First-principles data

tetragonal intermetallic TaPd2Pt5 in I4/mmm by r2SCAN meta-GGA → elastic modulus c11 303 GPa, elastic modulus c12 218 GPa, elastic modulus c13 205 GPa, elastic modulus c33 305 GPa, elastic modulus c44 105 GPa, elastic modulus c66 109 GPa
hexagonal intermetallic MoRh5 in P-62m by r2SCAN meta-GGA → elastic modulus c11 482 GPa, elastic modulus c12 195 GPa, elastic modulus c13 183 GPa, elastic modulus c33 535 GPa, elastic modulus c44 99.0 GPa
H-type lanthanum disilicate by r2SCAN meta-GGA → elastic modulus c45 -3.1 GPa, elastic modulus c46 6.6 GPa, elastic modulus c56 2.5 GPa
tetragonal intermetallic Ag2Zn in I4/mmm by r2SCAN meta-GGA → elastic modulus c11 148 GPa, elastic modulus c12 72.3 GPa, elastic modulus c13 99.8 GPa, elastic modulus c33 110 GPa, elastic modulus c44 53.3 GPa, elastic modulus c66 19.8 GPa
triclinic FeSnF6 (iron tin fluoride) in P-1 by r²SCAN+U → elastic modulus c44 40.3 GPa, elastic modulus c55 26.3 GPa, elastic modulus c66 16.4 GPa, elastic modulus c14 -17.2 GPa, elastic modulus c15 3.1 GPa, elastic modulus c16 2.5 GPa
tetragonal intermetallic Zr2MnPd in P4/mmm by r2SCAN meta-GGA → elastic modulus c11 166 GPa, elastic modulus c12 59.7 GPa, elastic modulus c13 96.6 GPa, elastic modulus c33 132 GPa, elastic modulus c44 61.7 GPa, elastic modulus c66 43.7 GPa
tetragonal intermetallic Mg2PtAu in P4/mmm by r2SCAN meta-GGA → elastic modulus c11 122 GPa, elastic modulus c12 105 GPa, elastic modulus c13 104 GPa, elastic modulus c33 122 GPa, elastic modulus c44 69.8 GPa, elastic modulus c66 59.2 GPa
tetragonal Sc2PdPt3Si4 (scandium palladium platinum silicide) in P-4m2 by r2SCAN meta-GGA → elastic modulus c11 203 GPa, elastic modulus c12 118 GPa, elastic modulus c13 169 GPa, elastic modulus c33 220 GPa, elastic modulus c44 51.8 GPa, elastic modulus c66 25.7 GPa
orthorhombic Y3CTe in Cmcm by r2SCAN meta-GGA → elastic modulus c44 55.0 GPa, elastic modulus c55 59.5 GPa, elastic modulus c66 62.1 GPa
monoclinic Mn3Cr3O8 (manganese chromium oxide) in C2/m by r²SCAN+U → elastic modulus c44 55.2 GPa, elastic modulus c55 61.1 GPa, elastic modulus c66 55.7 GPa, elastic modulus c15 -18.5 GPa, elastic modulus c25 16.6 GPa, elastic modulus c35 0.2 GPa
C25H24AgN8O3P in P1 by r²SCAN+rVV10 → elastic modulus c11 13.6 GPa, elastic modulus c12 10.2 GPa, elastic modulus c13 7.9 GPa, elastic modulus c22 20.4 GPa, elastic modulus c23 12.8 GPa, elastic modulus c33 22.2 GPa
Ba3SrTa2O9 in P63/m by r2SCAN meta-GGA → elastic modulus c11 166 GPa, elastic modulus c12 76.7 GPa, elastic modulus c13 64.7 GPa, elastic modulus c33 106 GPa, elastic modulus c44 37.4 GPa
RhPt9Al2 in P4/mmm by r2SCAN meta-GGA → elastic modulus c11 329 GPa, elastic modulus c12 214 GPa, elastic modulus c13 206 GPa, elastic modulus c33 339 GPa, elastic modulus c44 94.8 GPa, elastic modulus c66 104 GPa
tetragonal lithia in P4_2/mnm by r2SCAN meta-GGA → elastic modulus c11 79.0 GPa, elastic modulus c12 75.3 GPa, elastic modulus c13 38.3 GPa, elastic modulus c33 196 GPa, elastic modulus c44 60.3 GPa, elastic modulus c66 76.6 GPa
CaLaSn2 in Amm2 by r2SCAN meta-GGA → elastic modulus c11 94.5 GPa, elastic modulus c12 38.8 GPa, elastic modulus c13 22.0 GPa, elastic modulus c22 90.3 GPa, elastic modulus c23 26.6 GPa, elastic modulus c33 101 GPa
monoclinic ScGaO3 (scandium gallium oxide) in C2/c by r2SCAN meta-GGA → elastic modulus c46 12.3 GPa